CaMg2MnS4 in I4/mmm was studied in r2SCAN meta-GGA, where its root-mean-square displacement of calcium along the c axis at 298 K equals 0.090 Å, its rms displacement of Ca perpendicular to c at 298 K equals 0.082 Å, its root-mean-square displacement of magnesium along the c axis at 298 K equals 0.101 Å, its rms displacement of Mg perpendicular to c at 298 K equals 0.113 Å, its root-mean-square displacement of manganese along the c axis at 298 K equals 0.086 Å and its rms displacement of Mn perpendicular to c at 298 K equals 0.124 Å. Within r2SCAN meta-GGA, Ca2(O2)F5 in Cmmm (remark: has imaginary modes; may be too low, without LO-TO splitting) is found to have a maximum phonon frequency of 1734 cm-1.